Simulation summary

At the RPBE//rev-vdW-DF2 level, SiH2I2* dissociation into SiH2I* and I* on the Si-terminated C49-TiSi2(021) surface (a < c < b) (remark: it probably has a faster way to split; the saddle is mainly another motion than the bond's breaking; further bonds break past the saddle) shows a transition-state energy referenced to the vapour-phase reactant of 0.50 eV.

According to HSE06 on r2SCAN geometries, Si3Ge (P-4m2) with As on 4.17% of the Si sites (1.5×10²¹ cm⁻³) (ordered alloy, periodic array of neutral dopants, site beside 2 Si and 2 Ge, at the undoped r2SCAN lattice, site symmetry mm2, no spin-orbit coupling) (remark: not checked against measurements; another form is close in energy, and other methods may prefer it) has a VBM shift upon doping, with host-core alignment of -0.097 eV, a spectral weight retained by the valence band edge of 98 %, a VBM weight on As of 3.1 %, a doping-induced conduction band edge shift (aligned at the host cores) of -0.110 eV, a Bloch character retained by the conduction band edge of 99 % and an arsenic character of the conduction band edge of 2.9 %.

According to HSE06 ΔSCF on r2SCAN geometries, an In atom (neighbours O at 1.99, 2.03, 2.10 and 2.13 Å; nearest metal Zn at 3.16 Å; 2.36 Å from the defect) at an O vacancy (charge +2; the missing O was bonded to 1 In, 1 Ga and 2 Zn; nearest metals Zn at 2.1 Å, Zn at 2.2 Å, In at 2.4 Å, Ga at 2.5 Å and In at 3.0 Å) in a-InGaZnO (In:Ga:Zn = 2:1:3) (remark: not checked against measurements; a learned potential made the glass; without the cell's charged background, about 0.2 eV higher per unit of positive charge) has an In 3d BE shift vs. mean In BE of the defect-free film of 0.08 eV.

According to scalar-relativistic r2SCAN, the N–Ti pair (neutral atoms, isolated) (lowest-lying state found, measured from the free-atom dissociation limit) (remark: not checked against measurements) has a two-body interaction energy at 0.1 Å separation of 11201.3 eV, a two-body interaction energy at 0.125 Å separation of 7848.7 eV, a two-body interaction energy at 0.15 Å separation of 5767.8 eV, a two-body interaction energy at 0.2 Å separation of 3367.3 eV, a two-body interaction energy at 0.25 Å separation of 2100.5 eV and a two-body interaction energy at 0.3 Å separation of 1386.2 eV.

At the ωB97M-V/SMD//B3LYP-D4 with no outer waters level, [Pd(NO3)(OH)(H2O)2] in water (square planar, singlet, ligand bound by 1 O; ligand, in any protonation state: nitrate) shows a Wiberg bond order of the Pd–O bond to the ligand of 0.33, a Pd–hydroxido Wiberg BO of 0.56, a minimum Pd–water Wiberg bond order of 0.24 and a largest Pd–water Wiberg bond order of 0.28.

At the HSE06 (relaxed in HSE06) level, N on O's site in amorphous In-Zn oxide (In:Zn = 1:1) (at an O site originally bonded to Zn at 1.95 Å, In at 2.07 Å, Zn at 2.08 Å, In at 2.14 Å) (remark: a learned potential made the glass; not checked against measurements, and a related check on crystals missed; the RPA puts such levels lower in energy; one site in one model) shows a charge-state transition level (1+/1-) under the CBM of 0.96 eV.

At the ωB97M-V//ωB97X-D3(BJ) level, gaseous Rh(NH2NH)Cl2 shows a 2S + 1 of the lowest-energy spin state of 1.

At the transition-state theory on rev-vdW-DF2//r2SCAN+rVV10 level, H2O adsorbed on a full inhibitor layer of trichloro(propyl)silane (bound by Si(nPr)Cl3 + H* → SiC3H7Cl2* + HCl; 2.5 per nm²) on OH-terminated amorphous HfO2 (6.7 OH nm⁻²) (1.19 nm² periodic slab, gas held at 10 Pa) (remark: r2SCAN+rVV10 missed its lab check on layers' densities and losses; one patch of a glass that a learned potential made) shows a log10 θ_eq of the intact molecule at 250 °C, neglecting reactions of -6.2.

According to LDA, polar orthorhombic (Pca21) HfO2 with Nd on 6.25% of the cation sites and compensating vacancies on 1.56% of the O sites ((111) film at +2% biaxial strain, one quasi-random Hf30Nd2O63 cell, single domain, axis 1 the long one and 3 along the polarization as counted from fluorite) (remark: not checked against measurements) has a second-order elastic constant C44 of 82 GPa, a second-order elastic constant C55 of 69 GPa and a second-order elastic constant C66 of 106 GPa.

At the r2SCAN level, a Ga atom (bonded to 4 O at 1.80 to 1.92 Å) in indium gallium oxide (amorphous, 1 In per 1 Ga) (defect-free quenched configuration #1) (remark: such values missed their lab check; a learned potential made the glass) shows a ⁷¹Ga C_Q of -22.2 MHz and an electric field gradient asymmetry parameter of 0.35.

According to r2SCAN, an In atom (bonded to 5 O; 3.37 Å from the defect) at interstitial H (charge -1; as H on metal; nearest metals Zn at 1.7 Å, Ga at 1.8 Å, In at 2.6 Å, Ga at 3.2 Å and Zn at 3.2 Å) in amorphous In-Ga-Zn oxide (In:Ga:Zn = 3:1:2) (remark: not checked against measurements; a learned potential made the glass; usually not the lowest form at this charge; without the cell's charged background, about 0.2 eV higher per unit of positive charge; with the core hole its sign may differ) has a ΔE_B(In 1s, initial state) with respect to the pristine-film In average of -0.34 eV and an initial-state chemical shift of the In 1s XPS binding energy from the same atom's defect-free value of -0.25 eV.

At the rev-vdW-DF2//r2SCAN+rVV10 level, the reaction C5H7O2* + H* → Hacac at a full inhibitor layer of acetylacetone (enol) (bound by Hacac + OH* → C5H7O2* + H2O; 3.1 per nm²) on OH-terminated amorphous Ta2O5 (4.7 OH nm⁻²) (surface cell area 1.27 nm²) (remark: r2SCAN+rVV10 missed its lab check on layers' densities and losses; a higher saddle may lie on the way; one patch of a glass that a learned potential made; other bonds change too; the slab has a lower form) shows an activation energy of 1.11 eV.

According to optB88-vdW//r2SCAN+rVV10, the reaction SiMe3(NMe2) → SiMe3* + NMe2* (SiMe3(NMe2) = (dimethylamino)trimethylsilane) on wurtzite-phase ZnO(0001) hydroxylated to a coverage of 5.6 bridge-bonded OH per nm² (surface cell area 1.08 nm²) (remark: not checked against measurements; other bonds change too; the polar slab has an unscreened field) has an energy change from isolated reactants to adsorbed products, surface annealed of -1.82 eV.

According to HSE06 on r2SCAN+rVV10 geometries, a 5-layer stack of BN in Ab Ca Bc Ab Ba stacking (stacking listed bottom to top, anions in uppercase) (remark: not checked against measurements) has an E_CBM at M w.r.t. the vacuum above the top surface of -1.214 eV, a layer 1 character of the conduction-band minimum (bottom layer = 1) of 29 %, a layer 2 character of the conduction-band minimum (bottom layer = 1) of 39 %, a layer 3 character of the conduction-band minimum (bottom layer = 1) of 23 %, a layer 4 character of the conduction-band minimum (bottom layer = 1) of 8 % and a layer 5 character of the conduction-band minimum (bottom layer = 1) of 1 %.

At the LAK on r2SCAN geometries level, an In atom (bonded to 5 O; 3.90 Å from the defect) at interstitial H (charge -1; as a hydroxyl; nearest metals Zn at 2.3 Å, Ga at 2.3 Å, Ga at 2.5 Å, Ga at 2.6 Å and Zn at 2.9 Å) in amorphous InGaZnO4 (remark: such values missed their lab check, which had only other elements; a learned potential made the glass; it may ionize in a larger cell; metals trap two of the electrons, and in HSE06 such forms are almost never as stable as charge +1) shows a ¹¹⁵In nuclear quadrupole coupling constant (C_Q) of 295 MHz.

According to transition-state theory on optB88-vdW//r2SCAN+rVV10, the reaction O-H* + Ru(tmm)(CO)3 → O-Ru(CO)3(tmm·H)* (Ru(tmm)(CO)3 = tricarbonyl(trimethylenemethane)ruthenium) at a full inhibitor layer of 2,2,6,6-tetramethyl-3,5-heptanedione (enol) (bound by Hthd + OH* → C11H19O2* + H2O; 1.4 per nm²), less one molecule per cell, on OH-terminated amorphous SiO2 (4.1 OH nm⁻²) (1.45 nm² periodic slab, gas held at 10 Pa) (remark: not checked against measurements; one patch of a glass that a learned potential made; the slab has a lower form; with estimated vibrations) has an E_a(from adsorbed state, 250 °C) in the Arrhenius rate law of 0.95 eV, a base-10 logarithm of the unimolecular rate constant from the adsorbed state in s⁻¹ at 250 °C of 3.0, a log10 of the rate constant of the reverse reaction in s⁻¹ at 250 °C of 2.6 and a log10 of forward reaction events per site per second at 250 °C, disregarding the reverse reaction of -1.5.

At the PBE0-D3(BJ)/SMD//B3LYP-D4 level, the aqueous cleavage of the Si-N bond of SiF3-NHSiH3 (a cluster model of silicon nitride) by water (helped by HF) (3 further explicit waters, etchant at 1 mol/L, associative path) (remark: this method missed its lab check) shows a complexation free energy at 25 °C (reactant complex minus separated reactants) of 27.5 kJ/mol, a free energy of intermediate 1 (adduct) at 25 °C with respect to the separated reactants of 23.4 kJ/mol, a relative Gibbs energy of TS2 (4 H transfers, 25 °C, separated reactants = 0) of 23.1 kJ/mol, a Gibbs free energy of the second intermediate (adduct) relative to the separated reactants at 25 °C of -7.3 kJ/mol and a ΔG_PC relative to isolated reactants (T = 25 °C) of -33.0 kJ/mol.

According to RPBE//rev-vdW-DF2, Sc(C2H5)I2* dissociation to Sc(C2H4)I2* + H* on the Al3Sc(111) surface exposing both Al and Sc (remark: this method puts whole depositions too far uphill) has a reaction energy E_rxn, non-interacting separate adsorbates of 0.29 eV.

At the HSE06 on r2SCAN+rVV10 geometries level, the perovskite polymorph of BaZrO3 ((001) epilayer with 0% biaxial strain, sp. gr. I4/mcm) (remark: not checked against measurements; its symmetry isn't settled) shows a calculated band gap of 4.8 eV.

At the ωB97M-V/SMD//B3LYP-D4 with no outer waters level, aqueous [ZnF(OH)(H2O)3] (trigonal bipyramidal, singlet) shows a HOMO eigenvalue of -10.137 eV, an E(LUMO) (may correspond to a diffuse state) of 0.623 eV, an implicit solvation energy of -208.3 kJ/mol and a total dipole moment of 12.60 D.

At the HSE06-D3(BJ)//r2SCAN+rVV10 with a CCSD(T) cluster correction level, the etch step (*Si)2(*SiCl)Si• + CH3F(g) → (*Si)2(*SiCl)SiF + CH3(g) (the dangling bond taking F from CH3F) on Si(100)-(2×1), with one Cl on each dimer atom (1.18 nm² cell) (remark: not checked against measurements) shows an energy of adsorption before reaction (negative = favourable) of -0.17 eV, a ΔE (separated reactants → separated products) of -0.91 eV, an energy of reaction from infinitely separated reactants to surface-bound products prior to desorption of -1.01 eV and an E_des of the gaseous product of 0.10 eV.

According to transition-state theory on rev-vdW-DF2//r2SCAN+rVV10, the reaction NH2* + BuNH2 → C4H10N* + NH3 (BuNH2 = butylamine) on a-Si3N4 surface bearing 4.3 NH2 groups and 4.3 NH groups per nm² (1.16 nm² periodic slab, gas held at 10 Pa) (remark: this method missed its lab check on sticking probabilities; a higher saddle may lie on the way; its edge-sharing tetrahedra may be unusually reactive; one patch of a glass that a learned potential made; the slab has a lower form; with estimated vibrations) has a base-10 logarithm of the unimolecular rate constant from the adsorbed state in s⁻¹ at 250 °C of -2.5.

At the RPBE level, the asymmetric 48.9° grain boundary (1 -4 0)/(-10 -2 7) (Σ51) in bcc Ta (remark: not checked against measurements; a lower structure may exist; may depend on the cell's size) shows a grain boundary energy (γ_gb) of 1.32 J/m².

At the PBE0-D3(BJ) level, gaseous Ti(NMe2)3(hfac) (hfac: hexafluoroacetylacetonato) shows a permanent dipole moment of 1.87 D, an orbital energy of the HOMO of -6.26 eV, a calculated ε_LUMO − ε_HOMO of 3.65 eV, a zero-point correction of 822.3 kJ/mol, a standard entropy S° at 298 K of 756 J/(mol K) and a harmonic vibrational frequency of the most intense IR band of 1239 cm-1.

According to RPBE//r2SCAN+rVV10, the initially bare monoclinic ZrO2 (-111) surface after exchanging 5.3 O nm⁻² for 2 Br apiece (1.33 nm² supercell) (remark: a rebuilt layer, which a real surface needn't reach) has an E_vac(modified) − E_vac(unmodified), each relative to the potential deep in the slab of 1.87 eV.

According to harmonic transition-state theory on RPBE//rev-vdW-DF2, the elementary step CHNH* + * → CNH* + H* on Co(0001) has a log10 of the rate constant of the forward reaction in s⁻¹ at 200 °C of 7.2, a log10 of the rate constant of the forward reaction in s⁻¹ at 300 °C of 8.3, a log10 of the rate constant of the forward reaction in s⁻¹ at 400 °C of 9.1 and a log10 of the backward rate constant in site⁻¹ s⁻¹ at 300 °C and unit coverages of 5.1.

At the a collision-limit estimate on CCSD(T)//PBE0-D3(BJ) level, the gas-phase reaction SiCl2(NHMe2) → SiCl2 + HNMe2 (remark: not checked against measurements) shows a log10 of an upper bound on the high-pressure rate constant in s⁻¹ at 200 °C of 5.8, a log10 of an upper bound on the high-pressure rate constant in s⁻¹ at 300 °C of 8.0 and a log10 of an upper bound on the high-pressure rate constant in s⁻¹ at 400 °C of 9.6.

At the r2SCAN+rVV10 level, one Ne atom on free-standing monolayer h-BN with a ten-atom hole (two fused rings) whose 8 rim atoms each carry one H (the relaxed defect's two sides differ, and one is called the upper, in its physisorption well on the upper side) shows a net magnetic moment of 0.00 μB.

At the r2SCAN level, B_Ge-H_i in germanium (Ge) (at the measured lattice, charge 0, C3v symmetry, atom: the defect's B, with 1 H and 3 Ge as neighbours) shows a largest eigenvalue of the on-site force-constant matrix (all other atoms held fixed) of 14.1 eV/Å², a second-largest eigenvalue of the single-atom Hessian (all other atoms frozen) of 12.3 eV/Å² and a smallest eigenvalue of the on-site force-constant matrix with all other atoms held fixed of 12.3 eV/Å².

At the r2SCAN level, C_Ga substitutional defect at a 90° Shockley partial with As core in gallium monoarsenide (GaAs) in F-43m (Burgers vector 1/6⟨112⟩, line along ⟨110⟩, glide plane (111), core structure: glide set, with the double-period reconstruction, one defect per 16.0 Å of line) shows a C nearest-neighbour distance at the dislocation core (q = -1) of 2.02 Å, a Löwdin atomic charge of C at the dislocation core (defect charge state -1) of -0.50 e, a distance of the lowest-energy site from the dislocation core centre, charge state -1 of 4.3 Å and a Voronoi excess volume, before segregation, of its most favourable core site at charge -1 of -2.2 %.

According to r2SCAN+rVV10, the H-adatom–W-vacancy complex in a free-standing 2H-WS2 monolayer (remark: not checked against measurements) has a pairing energy (energy released on pairing) for neutral pair from neutral constituents of 2.35 eV.

At the r2SCAN on r2SCAN+rVV10 geometries level, a freestanding (112)-oriented tetragonal Hf0.5Zr0.5O2 (P42/nmc) thin film with a thickness of 8 cation layers (orientation given in the axes of a 3.6 × 3.6 × 5.2 Å cell, Hf planes alternating with Zr planes, 5 H2O per surface, in-plane cell area 37 Å²) (remark: not checked against measurements; the film left that phase as it relaxed, and what it became depends on the search) shows a surface excess energy per unit area relative to the parent crystal and gaseous H2O at 0 K, averaged over both sides of -1.105 J/m² and a ΔE vs. bulk m-phase (P21/c) and free H2O at 0 K of -202.1 meV per cation.